Simulation summary

r²SCAN+U run on FeOsO₄ [P2₁2₁2] finished: magnetic moment = 0.00 Bohr magnetons per atom
r²SCAN run on La₃Th₄Ga₃ [P4/mbm] finished: magnetic moment = 0.00 Bohr magnetons per atom
r²SCAN run on Ba2GeO3 [P63] finished: magnetic moment = 0.00 Bohr magnetons per atom
r²SCAN run on CsMn₂P₂ [I4/mmm] finished: magnetic moment = 0.00 Bohr magnetons per atom